Simulation summary

r²SCAN gives orthorhombic La₂Ni₃P (lanthanum nickel phosphide) in Fmmm an interband ε_2 at 0.5 eV of 67, an interband ε_2 at 0.75 eV of 43, an interband ε_2 at 1 eV of 43, an interband ε_2 at 1.25 eV of 36, an interband ε_2 at 1.5 eV of 28 and an interband ε_2 at 2 eV of 19.